First-principles data

vdW-DF2 predicts that tBuCOOH adsorbed on bare Co(0001) (molecular adsorbate, areal density 1.19 nm⁻²) has a shortest O_ads–Co_surf bond distance of 2.14 Å.